Computed values

compound	symmetry	system	method	result
Zn2GeSiN4	P21	temp. 600 K	r2SCAN	lattice thermal conductivity (κl) along [100] 18 W/(m K); κL along b 22 W/(m K); lattice part of the thermal conductivity along c 19 W/(m K)
AgCu2F6	C2/m	-	r2SCAN	root-mean-square displacement of Ag along one axis at 0 K 0.042 Å; root-mean-square displacement of Cu along one axis at 0 K 0.043 Å; root-mean-square displacement of F along one axis at 0 K 0.068 Å